Simulation summary

atomic H adsorbed on Co/Si-terminated CoSi(100) precovered with 1.3 iPr-amd per nm², 1.56 nm² cell, iPr-amd: N,N'-diisopropylacetamidinate / rev-vdW-DF2 / net Bader charge on the adsorbate: -0.46 e / work function change on adsorption: 0.00 eV / highest harmonic wavenumber of the adsorbate: 1403 cm-1
bare TiC(100), ordered monolayer of the thiol C12H26S (R-SH → RS* + ½ H2, R = dodecyl) / BEEF-vdW on rev-vdW-DF2 geometries (remark: not checked against measurements; a small difference, which magnifies errors) / reaction energy per added molecule (on going from 3.57 to 4.29 per nm², negative if favourable): 0.6 eV / reaction energy per added molecule (on going from 4.29 to 5.36 per nm², negative if favourable): -1.1 eV
gas-phase dissociation PtMe3(NH2)⁺ → PtMe2(NH2) + CH3⁺ / ωB97M-V//ωB97X-D3(BJ) (remark: not checked against measurements) / dissociation energy at 0 K: 4.08 eV
dissociation of adsorbed Co(CH₂CHCH₂)(CO)₃ into adsorbed Co(CH₂CHCH₂)(CO)₂ and CO on the Si-terminated CoSi₂(111) surface precovered with 16.1 silicon atoms per nm², periodic surface cell of 1.49 square nanometres / optB88-vdW//rev-vdW-DF2 (remark: the same calculation in rev-vdW-DF2 missed its lab check on clean surfaces' barriers; the barrier may be too high, as the path starts above the reactants' lowest state; only an estimate, as no saddle converged) / activation barrier from the adsorbed reactant: 0.84 eV / energy of the transition state relative to the gas-phase reactant: -0.21 eV